According to DFT (r2SCAN), CaCdNb4O12 in C2/m, no. 12 (remark: doubtful: the cell and its end members may not have kept one structure) has a mixing energy relative to CaNb2O6 and CdNb2O6 in the P-31m structure of 1.387 meV/atom.